Simulation summary

Calculations on Cu1 Mg8 Ni15 O24 (#8) with HSE06 hybrid DFT yield a mean atomic volume of 9.2 Å^3/atom.

With r2SCAN meta-GGA, we obtain for In2 Na1 Sc3 Se6 (#63) a mean atomic volume of 24.9 Å^3/atom.